First-principles data

orthorhombic Y2RhPtAl4 in Amm2, orthorhombic | r2SCAN | 400–700 nm absorption cross section per volume of a sphere in water in the small-particle limit 19 μm²/μm³ | 700–1350 nm absorption cross section per volume of a sphere in water in the small-particle limit 6.0 μm²/μm³